With ωB97M-V//ωB97X-D3(BJ), we obtain for gaseous Co2(CO)8 (name: dicobalt octacarbonyl) (remark: not checked against measurements; the double hybrid and the other functionals disagree) a vertical electron affinity of 1.23 eV. Calculations on gaseous IrO2Cl2 (name: dichlorodioxoiridium) with ωB97M-V//ωB97X-D3(BJ) (remark: not checked against measurements) yield a vertical electron affinity of 3.07 eV. Calculations on gaseous AlFBr2 (name: dibromofluoroaluminium) with B2GP-PLYP-D3(BJ)//ωB97X-D3(BJ) (remark: not checked against measurements) yield a vertical electron affinity of 0.22 eV, an adiabatic electron affinity of 1.34 eV and an anion vertical detachment energy of 2.56 eV. With ωB97M-V//ωB97X-D3(BJ), we obtain for gaseous VOBr2 (name: dibromooxovanadium) (remark: not checked against measurements) a vertical electron affinity of 2.81 eV and an adiabatic electron affinity of 3.14 eV. Calculations on gaseous CrS2 (name: chromium disulfide) with CCSD(T)//ωB97X-D3(BJ) (remark: not checked against measurements; spin-contaminated) yield a vertical electron affinity of 3.23 eV. Calculations on gaseous CuBr (name: copper monobromide) with ωB97M-V//ωB97X-D3(BJ) (remark: not checked against measurements) yield a vertical electron affinity of 1.25 eV, an adiabatic electron affinity of 1.31 eV and an anion vertical detachment energy of 1.44 eV. Calculations on gaseous GeHI3 (name: triiodogermane) with ωB97M-V//ωB97X-D3(BJ) (remark: not checked against measurements; probably a little low, as the bonds to iodine come out too short) yield a vertical electron affinity of 1.07 eV and an anion vertical detachment energy of 2.91 eV. Calculations on gaseous CoCp(CO)(N2) (name: carbonyl(cyclopentadienyl)(dinitrogen)cobalt) with ωB97M-V//ωB97X-D3(BJ) (remark: not checked against measurements; the double hybrid and the other functionals disagree; a ground state's spin is unsure; spin-contaminated) yield a vertical electron affinity of 0.04 eV. Calculations on gaseous CoF3 (name: cobalt trifluoride) with CCSD(T)//ωB97X-D3(BJ) (remark: not checked against measurements) yield a vertical electron affinity of 3.40 eV, an adiabatic electron affinity of 3.76 eV and an anion vertical detachment energy of 4.50 eV. With CCSD(T)//ωB97X-D3(BJ), we obtain for gaseous Fe(CO)4 (name: tetracarbonyliron) (remark: not checked against measurements; a ground state's spin is unsure; spin-contaminated) a vertical electron affinity of 1.50 eV and an adiabatic electron affinity of 2.38 eV. With B2GP-PLYP-D3(BJ)//ωB97X-D3(BJ), we obtain for gaseous Co(CO)3 (name: tricarbonylcobalt) (remark: not checked against measurements; the double hybrid and the other functionals disagree; spin-contaminated) a vertical electron affinity of 4.65 eV, an adiabatic electron affinity of 4.98 eV and an anion vertical detachment energy of 4.95 eV. With ωB97M-V//ωB97X-D3(BJ), we obtain for gaseous ZnFI (name: fluoroiodozinc) (remark: not checked against measurements; probably a little low, as the bonds to iodine come out too short) a vertical electron affinity of 0.29 eV and an anion vertical detachment energy of 2.25 eV. Calculations on gaseous HfI (name: hafnium monoiodide) with PBE0-D3(BJ)//ωB97X-D3(BJ) (remark: not checked against measurements; probably a little low, as the bonds to iodine come out too short) yield a vertical electron affinity of 0.79 eV and an anion vertical detachment energy of 0.98 eV. Calculations on gaseous ZnI2 (name: zinc diiodide) with r2SCAN-D4//ωB97X-D3(BJ) (remark: not checked against measurements; probably a little low, as the bonds to iodine come out too short) yield a vertical electron affinity of 0.49 eV and an anion vertical detachment energy of 2.42 eV. Calculations on gaseous IrF2 (name: iridium difluoride) with PBE0-D3(BJ)//ωB97X-D3(BJ) (remark: not checked against measurements; includes a large, rough spin-orbit shift) yield a vertical electron affinity of 2.50 eV and an anion vertical detachment energy of 2.65 eV. With B2GP-PLYP-D3(BJ)//ωB97X-D3(BJ), we obtain for gaseous CuCl(OH2) (name: aquachlorocopper) (remark: not checked against measurements) a vertical electron affinity of 0.45 eV, an adiabatic electron affinity (the anion is in loosely held pieces) of 0.51 eV and an anion vertical detachment energy (the anion is in loosely held pieces) of 1.88 eV.